Relaxed structures from a DFT study of the gas-phase ligand exchange Ru(CH3)Cl3 + Al(CH3)3 → Ru(CH3)2Cl2 + Al(CH3)2Cl

They can include metastable forms and fragments. Learned potentials proposed many of the starting structures.

A free molecule (1 C, 3 Cl, 3 H and 1 Ru atoms, triplet), relaxed in ωB97X-D3(BJ):
8
pbc="F F F"
Ru 0.179 -0.968 -0.384
C -0.426 0.851 0.237
H 0.228 1.597 -0.231
H -1.473 0.974 -0.081
H -0.329 0.881 1.33
Cl 2.197 -0.808 0.443
Cl 0.492 -0.406 -2.492
Cl -0.867 -2.12 1.178

The products' complex (1 Al, 4 C, 3 Cl, 12 H and 1 Ru atoms, singlet), relaxed in ωB97X-D3(BJ):
21
pbc="F F F"
Ru 0.503 1.566 0.281
C -0.015 2.883 -1.104
H 0.95 3.411 -1.238
H -0.724 3.573 -0.618
H -0.394 2.483 -2.051
Cl -0.038 -0.076 -1.513
Cl -1.094 0.47 1.458
Cl 0.949 3.052 1.916
Al -0.933 -1.386 0.059
C 2.313 0.768 0.196
H 2.608 0.554 1.236
H 2.901 1.636 -0.162
H 2.425 -0.099 -0.466
C 0.442 -2.504 0.858
H 0.072 -2.997 1.774
H 1.341 -1.931 1.134
H 0.76 -3.303 0.167
C -2.736 -1.935 -0.407
H -3.264 -2.373 0.457
H -2.726 -2.701 -1.202
H -3.34 -1.089 -0.774
